DFT results

V_O near the a-HfO2/a-In3GaZn2O8 interface, site with 1 Hf and 3 In neighbors in amorphous In3GaZn2O8, 0.7 Å away from interface 2
functional: TASK
remark: one site in one model; shallow levels aren't counted; a lower structure may be missing
stable charge state at the a-In3GaZn2O8 VBM: 2 e
stable charge q with the Fermi energy at the amorphous In3GaZn2O8 conduction-band edge: 0.00 e